DFT results

PbFe2HfO6 [R32]
functional: PBE
remark: not the ground state
DOS near EF (about ±0.2 eV): 0.590 states/eV per atom
electron spin polarization in an energy window around EF: -42.08 %
highest spin magnetic moment among all atomic sites: 2.953 Bohr magnetons

SrPbTi₂O₆ [Fm3̄m]
functional: PBE
CBM effective mass: 0.62 m0

Ga₄TeSe₃ [P2/m], +4.5% biaxial strain in the (001) plane, other dimensions held
functional: PBE+D3(BJ)
energy relative to the unstrained structure: 30.38 meV atom⁻¹
average in-plane normal stress (+ tensile, − compressive): 3.845 GPa

Na4SrCS [P-6m2]
functional: PBE+D3(BJ)
DOS near EF (about ±0.2 eV): 0.181 states/eV per atom

MnNiCl₂I₂ [Cm]
functional: HSE06
highest spin magnetic moment among all atomic sites: 4.538 Bohr magnetons

SrCuOSe [Cmcm]
functional: r2SCAN+rVV10
cell volume per atom: 20.0 Å³ per atom

LaYCr₂O₆ [R3]
functional: revPBE
net spin moment: 0.00 μ_B/atom

ZrTi3N4 [Cmmm], +0.8% biaxial strain in the (001) plane
functional: GFN1-xTB (tight binding)
cell volume per atom: 9.4 Å³ per atom

hexagonal CdS, at 1 GPa
functional: PBE
frequency of the lowest Γ-point optical mode (negative values denote imaginary frequencies): 41.43 1/cm

Sr₂VNbO₆ [P4/mmm]
functional: LAK
net spin moment: 0.20 μ_B/atom

In₅AlP₄As₂ [Cm]
functional: PBEsol
cell volume per atom: 25.3 Å³ per atom

MgVCrO₄ [Imma]
functional: PBEsol
highest spin magnetic moment among all atomic sites: 2.644 Bohr magnetons